{"compound": "trigonal SrMnSeO₆", "space_group": "P312, trigonal", "method": "r2SCAN+U", "electron effective mass [electron masses]": 2.50}
{"compound": "orthorhombic Ba₆Mg₇H₂₆", "space_group": "Immm, orthorhombic", "method": "r²SCAN", "electron effective mass [electron masses]": 0.97}
{"compound": "Sr5SnSe6", "space_group": "C2/m", "method": "r2SCAN+rVV10", "electron effective mass [electron masses]": 0.41}
{"compound": "SrCa2TeO6", "space_group": "R-3", "method": "r²SCAN", "electron effective mass [electron masses]": 0.52}
{"compound": "CsRbTc2O8", "space_group": "R-3m", "method": "r²SCAN", "electron effective mass [electron masses]": 5.90}
{"compound": "cubic Ba₂ZnIrO₆", "space_group": "Fm3̄m, cubic", "method": "r²SCAN", "electron effective mass [electron masses]": 1.90}
{"compound": "orthorhombic NaTl₂F₃", "space_group": "Immm, orthorhombic", "method": "r2SCAN+rVV10", "electron effective mass [electron masses]": 0.33}
{"compound": "monoclinic Ba₂ZnBiP", "space_group": "P2₁/m, monoclinic", "method": "r2SCAN+rVV10", "electron effective mass [electron masses]": 0.58}